formula	space group	system	observed	functional	remark	largest atomic spin magnetic moment [μ_B]
VNbS4	-	two-dimensional crystal	-	rSCAN	-	1.251
Na2Li6MnO6	P6_3cm	-	-	PBE+U	-	2.880
eskolaite (chromia)	-	+2% biaxial strain in the (10-10) plane, other dimensions held	unstrained Cr2O3 (corundum, R-3c): ordered moment 2.76 μB (for Cr)	WC	-	2.688
NbW2ReS8	P3m1	-	-	PBE+D3(BJ)	doubtful	0.463